Calculated properties

We ran r2SCAN+rVV10 on B4 MgSe and found that its density is 3.29 g/cm³, its energy above competing phases is 19 meV/atom and its cohesive energy is 3.71 eV/atom. Experimentally, MgSe (phase not stated) has a cohesive energy of 662 kJ/mol, or 3.43 eV per atom (heats of formation). Experimentally, MgSe (rock salt, Fm-3m) has a density of 4.2 g/cm³.

When CuGa (space group P-6m2) is calculated with DFT-PBEsol, the energy of formation is 0.0 eV/atom.

When monoclinic UGdLaO$_{6}$ (space group P2$_{1}$/m) is calculated with DFT-r2SCAN, the energy of formation is -3.7 eV/atom.

When TiV7O16 (space group Pm) is calculated with DFT-r2SCAN, the energy of formation is -2.7 eV/atom.

When orthorhombic Cd$_{3}$Cs$_{2}$S$_{4}$ (space group Ibam) is calculated with r2SCAN+rVV10, the calculated least direct gap is 2.52 eV.

When monoclinic MgP$_{4}$ (space group P2$_{1}$/c) is calculated with r2SCAN+rVV10, the energy of formation is -0.4 eV/atom.

When rhombohedral Sc$_{2}$CoCaSbI$_{4}$ (space group R3m) is calculated with r2SCAN+rVV10, the energy of formation is -1.3 eV/atom.

When rhombohedral Sc$_{3}$SbS$_{6}$ (space group R$\bar{3}$) is calculated with r2SCAN+rVV10, the energy of formation is -1.7 eV/atom.

When the (0001) surface of RhTi3V4S14 (space group P3) is calculated with RPBE, the adsorption energy of H by RPBE is 0.02 eV.

We ran r2SCAN+U on triclinic SnFe$_{8}$Cs$_{8}$Si$_{15}$O$_{48}$ (space group P1) and found that its density is 3.48 g/cm³ and its energy above competing phases is 23 meV/atom.

When monoclinic Nb$_{7}$CuS$_{16}$ (space group P2/c) is calculated with optB88-vdW, the density is 4.36 g/cm³, the energy above competing phases is 51 meV/atom and the states at Fermi level is 0.57 per eV per atom.

When monoclinic vaterite (CaCO$_{3}$) (space group C2/c) is calculated with DFT-r2SCAN, the shear modulus is 26 GPa and the Young's modulus is 69 GPa. As measured, CaCO3 (R-3c) has a Young's modulus of 88.3 GPa (polycrystal, pressed powder compact, 8 um particles, extrapolated to zero porosity, beam bending). As measured, CaCO3 (calcite, R-3c) has a shear modulus of 30.7 GPa.

We ran DFT-r2SCAN on hexagonal Al$_{6}$Be$_{2}$Ru$_{3}$Hf (space group P6/mmm) and found that its calculated band gap is 0.0 eV.

We ran DFT-r2SCAN on tetragonal Ba$_{3}$SiO$_{4}$ (space group I4/mcm) and found that its volume is 19 Å³/atom.

When the (01-12) surface of MgCd2O3 (space group P-3m1) (slab: large) is calculated with the study of adsorption in HSE06 (starting from r2SCAN's structures) (remark: at this coverage), the adsorption energy of H by HSE06 is -0.17 eV.

When rhombohedral Fe$_{2}$S$_{3}$O$_{12}$ (space group R$\bar{3}$) is calculated with r2SCAN+rVV10, the density is 3.08 g/cm³, the energy above competing phases is -167 meV/atom and the cohesive energy is 4.68 eV/atom. In the lab, Fe2S3O12 (R-3) shows a density of 3.097 g/cm³.